DFT results

In4BP4Sb (space group R3m), at 3 GPa / r2SCAN+SOC (remark: doubtful) / electronic DOS in a window of about ±0.2 eV centered on the Fermi energy: 0.084 states/eV per atom
Li3CoNi5Ge3 (space group Imm2) / PET-OMat-S (machine-learned potential) / transverse acoustic velocity vT in polycrystalline form: 2.229 km/s / θD^el: 333.7 K
TiSiC2 (space group P-4m2) / DFT-PBEsol / conduction-band effective mass: 0.50 m_0
Sr3Se2Te (space group P-3m1) / N12 / V/N: 32.1 Å^3/atom